DFT results

Na4CuO3 [Cc, no. 9] by r2SCAN+D3(BJ) -> largest atomic spin magnetic moment 0.518 μ_B
Cd2FePO6 [Cmc21, no. 36] by r²SCAN -> largest atomic spin magnetic moment 4.050 μ_B
MgNi3O4 [R-3m, no. 166], +2.4% equibiaxial strain in (11-20) by PBEsol -> largest atomic spin magnetic moment 1.267 μ_B, E(ε) − E(0) 10.03 meV/atom, mean in-plane normal stress in the tension-positive convention 7.684 GPa
VOBr, 2D sheet by HSE06 -> largest atomic spin magnetic moment 1.518 μ_B
H12CrN4Cl2I [C2/m, no. 12] by PBE0 -> largest atomic spin magnetic moment 2.968 μ_B
NaLiCr2O4 [P2, no. 3] by PBE+U -> largest atomic spin magnetic moment 2.930 μ_B
Fe2SbTe [P-6m2, no. 187] by HSE06 -> largest atomic spin magnetic moment 2.526 μ_B
BiMnNi2O6 [R3] by r²SCAN -> largest atomic spin magnetic moment 2.890 μ_B
Nb2VO6 [P42/mnm, no. 136] by r²SCAN -> largest atomic spin magnetic moment 2.350 μ_B
KBa3Ru2O9 [P63/mmc, no. 194] by WC -> largest atomic spin magnetic moment 1.452 μ_B
Ba2SrIrO6 [Fm-3m], -3% uniaxial strain along [001], other dimensions held by PBEsol (remark: not the ground state) -> largest atomic spin magnetic moment 0.000 μ_B, E(ε) − E(0) 12.51 meV/atom, stress along the uniaxial loading direction (positive for tension) -8.829 GPa
Mg8Cr2Ir15 [C2/m] by PBE -> largest atomic spin magnetic moment 3.290 μ_B